Computed values

formula & symmetry & case & theory & remark & result \\
\hline
Cd₃Sn₂Se₂Te₃ & I4mm, tetragonal & at 2 GPa & DFT (PBE) & - & volume per atom 27 Å3/atom \\
MgCdZnTe₃ & P3m1, trigonal & +0.5% equibiaxial strain in (0001) & DFT (PBE) & doubtful & static dielectric constant 11 \\
tin monoxide & - & sheet, under an in-plane biaxial strain of +0.5% & DFT (PBE) & - & electron affinity (EA) 2.8 eV \\
Au₂ScGaS₄ & P3̄m1, trigonal & - & DFT (PBE) & without LO-TO splitting & maximum zone-center phonon frequency (no LO-TO splitting) 410 cm^-1 \\